DFT results

Q: What does DD-PBE0 on HSE06 geometries give for Ga on Al's site next to Mg on Al's site in alpha-Al2O3 (space group R-3c) (charge +2, spin 3/2, about C1 symmetry, nucleus: O with 3 Al at 1.90 to 1.99 Å, 2.69 Å from the atom with the most spin, the higher in isotropic coupling's size of 2 such)?
A: The isotropic ¹⁷O hyperfine constant A_iso is -20.6 MHz, the axial component of the ¹⁷O hyperfine tensor, (A∥ − A_iso)/2 is -42.3 MHz, the electric quadrupole interaction constant eQV_zz/h of O-17 is -13.4 MHz and the atomic spin population (Voronoi partitioning) is 0.840 electrons.

Task: estimate the HSE06 hybrid DFT result for an Au dopant on a Zr site (Au_Zr) in monoclinic zirconium(IV) oxide (space group P21/c) (charge +2, spin 1/2, about C1 symmetry, nucleus: O with 3 Zr at 2.17 to 2.24 Å, with the most spin).
Answer: isotropic ¹⁷O hyperfine constant A_iso -48.6 MHz, axial component of the ¹⁷O hyperfine tensor, (A∥ − A_iso)/2 -122 MHz, electric quadrupole interaction constant eQV_zz/h of O-17 -13.4 MHz, EFG asymmetry parameter η 0.05, atomic spin population (Voronoi partitioning) 0.805 electrons and s-orbital spin population in the atom's PAW sphere 0.012 electrons

Q: What does PBEsol on HSE06 geometries give for an Os dopant on a Hf site (Os_Hf) in monoclinic hafnium(IV) oxide (charge +1, spin 3/2, about C1 symmetry, nucleus: O with 1 Os at 1.94 Å and 2 Hf at 2.11 Å, 1.94 Å from the atom with the most spin)?
A: The isotropic ¹⁷O hyperfine constant A_iso is -2.29 MHz, the axial component of the ¹⁷O hyperfine tensor, (A∥ − A_iso)/2 is -4.10 MHz, the electric quadrupole interaction constant eQV_zz/h of O-17 is -3.70 MHz and the atomic spin population (Voronoi partitioning) is 0.126 electrons.

Q: What does DD-PBE0 on HSE06 geometries give for an Al–Al defect pair (Al_Hf–Al_Hf) in ordered Hf0.5Zr0.5O2 (space group Pc) (polar orthorhombic phase, Hf and Zr in alternate (001) planes, charge -1, spin 1/2, about C1 symmetry, nucleus: O with 1 Al at 1.86 Å and 1 Zr at 2.22 Å, with the most spin) (remark: this charge is never the stable one)?
A: The isotropic ¹⁷O hyperfine constant A_iso is -42.9 MHz, the axial component of the ¹⁷O hyperfine tensor, (A∥ − A_iso)/2 is -111 MHz, the electric quadrupole interaction constant eQV_zz/h of O-17 is -11.7 MHz and the atomic spin population (Voronoi partitioning) is 0.712 electrons.